{"compound": "solid Fe(tmeda)(hfac)2", "system": "2 formula units per primitive cell of the C2/c molecular crystal", "method": "rev-vdW-DF2", "remark": "this method missed its lab check on differences between like compounds; melting and decomposition are ignored; this method overstates metal-organics' vapor pressures, on average over tenfold; a very soft mode may overstate the entropy and pressure; this functional's sublimation energies depend on the pseudopotentials", "log10 VP (Pa, 25 °C)": -2.0, "log10 VP (Pa, 50 °C)": -0.4, "log10 VP (Pa, 100 °C)": 2.2, "log10 VP (Pa, 150 °C)": 4.1, "temperature for a sublimation pressure of 1 Torr [K]": 372}